ωB97X-D3(BJ) run on gas-phase oxidative addition Ir(EtCp)(CO) + CH4 → IrH(EtCp)(CH3)(CO) finished: Hirshfeld charge of Ir in the first reactant = 0.02 e, length of the carbon–hydrogen bond that reacts in the second reactant = 1.10 Å, MBO(C–H) for the reacting bond in the second reactant = 1.00, charge on the carbon centre in the second reactant by Hirshfeld partitioning = -0.17 e